Computed values

r2SCAN+rVV10 run on polar o-phase (Pca21) Hf0.5Zr0.5O2 (001) film with 8 layers of metal ions and vacuum on both sides, polar c axis, alternating Hf and Zr planes, relaxed in-plane lattice parameters, as-cut areas used, clean surfaces labeled by the as-cut polarization (remark: this method missed its lab check; the film left that phase as it relaxed, and what it became depends on the search) finished: relaxation of the metal-layer spacing d_7,8 compared with the bulk crystal (first layer on the positive side of the polarization) = 4.1 %